Crystal, Symmetry, Case, Method, Remark, Calculated largest energy gap near the Fermi level [eV], Calculated HOMO-LUMO energy gap ΔEHL [eV], Total spin moment ms of the cell [μB], Largest local spin magnetic moment μ_spin [μB]
C₂CaN₂S₂, No. 2, "indium replacing calcium, 1 out of 6", HISS, doubtful: the cell isn't fully relaxed, 2.304, 1.021, 1, 0.376